DFT results

Ti on Si's site next to interstitial H in β-Si3N4 (P63/m) (net spin 0 μB at charge -1 and 1 μB at charge -2) was studied in DD-r²SCAN, where its charge-state transition level (-/2-) referenced to the VBM equals 4.98 eV and its charge-state transition level (-/2-) under the CBM equals 1.97 eV.
Within ωB97M-V/C-PCM//B3LYP-D4, the aqueous cleavage of the Si-Ge bond of SiH2(GeH3)-GeH3 (a cluster model of SiGe) by F⁻ (4 further explicit waters, etchant at 1 mol/L, associative path) (remark: this method missed its lab check) is found to have a relative Gibbs energy of the pre-reactive complex (25 °C, separated reactants as zero) of 37.2 kJ mol⁻¹, a free energy of the Si–F bond-forming transition state TS1 relative to the isolated reactants at 25 °C of 50.0 kJ mol⁻¹, a ΔG of the first intermediate (adduct) vs. separated reactants at 25 °C of 40.6 kJ mol⁻¹, a ΔG(IM2) relative to isolated reactants (bond cleaved, new group on central atom, T = 25 °C) of 59.0 kJ mol⁻¹, a ΔG(INT3) vs. separated reactants (bond broken, new group on the center, 25 °C) of 52.3 kJ mol⁻¹ and a ΔG‡ of TS4 (H transfer) measured from the separated reactants at 25 °C of 66.6 kJ mol⁻¹.
Within DFT-r2SCAN, an O atom (bonded to 3 Ga at 1.85 to 2.02 Å) in amorphous indium gallium oxide with an atomic In:Ga ratio of 2:1 (defect-free, quenched sample 3) (remark: such values missed their lab check; a learned potential made the glass) is found to have a ¹⁷O quadrupole coupling C_Q (eQV_zz/h) of 3.99 MHz and an EFG asymmetry parameter η of 0.45.
An O atom (bonded to 4 Zn; 4.00 Å from the defect) at interstitial H (charge -1; as a hydroxyl; nearest metals In at 2.4 Å, Zn at 2.5 Å, Zn at 2.5 Å, In at 2.6 Å and Zn at 3.4 Å) in amorphous indium zinc oxide with an atomic In:Zn ratio of 1:2 was studied in DFT-r2SCAN (remark: such values missed their lab check; a learned potential made the glass; it may ionize in a larger cell; metals trap two of the electrons, and in HSE06 such forms are almost never as stable as charge +1), where its ¹⁷O quadrupole coupling C_Q (eQV_zz/h) equals 2.58 MHz and its EFG asymmetry parameter η equals 0.79.
interstitial H near the interface of Al2O3 on As-terminated GaAs(001) (2.4 Å into the GaAs from interface 2, the lower As-terminated (001) face of GaAs against Al2O3, bonded to 1 As at charge +1, bonded to 1 Ga at charge -1) was studied in DFT-r2SCAN (remark: one site in one model; its depth differs with its charge; the same calculation in HSE06 missed its lab check), where its effective correlation energy U (negative for negative-U behavior), charge state 0 equals -1.97 eV.
The band of the Si-H stretch of SiH3 bonded to O (the 3rd highest in wavenumber of 3 such; one mode per cell) at the reacting site after the step O-H* + SiH3(NiPr2) → O-SiH3* + HNiPr2 on amorphous InGaZnO4 slab bearing 6.9 OH per square nanometer of surface (1.2 nm² cell) was studied in r²SCAN+rVV10 (remark: such values missed their lab check in r2SCAN+rVV10; one small patch, and a learned potential made the glass; the product may have lower forms), where its harmonic wavenumber equals 2123 cm⁻¹, its anharmonic frequency (Morse estimate) equals 2045 cm⁻¹ and its harmonic vibrational frequency upon H-to-D isotopic substitution equals 1526 cm⁻¹.
the product complex for the gas-phase protonolysis reaction SiF3NH2 + NH3 → SiF2(NH2)2 + HF (singlet) was studied in ωB97X-D3(BJ), where its r(Si–F) of the scissile bond equals 3.33 Å, its silicon-fluorine bond order from Mayer analysis for the bond that the reaction breaks equals 0.03, its r(H–N) of the scissile bond equals 1.72 Å, its hydrogen-nitrogen bond order from Mayer analysis for the bond that the reaction breaks equals 0.13, its silicon–nitrogen distance for the bond that the reaction forms equals 1.73 Å and its MBO of the Si–N bond that forms in the reaction equals 1.12.
Within RPBE//rev-vdW-DF2, the elementary step *COH → *CO + *H on tetragonal-phase MoSi2(110) with mixed Mo/Si termination is found to have an activation energy (Ea) relative to the adsorbed reactant state of 0.95 eV.